## PtPd3Fe4 [I4/mmm], no spin
WC results
D(E) averaged from about 0.4 eV below to about 0.4 eV above EF: 2.107 states/eV per atom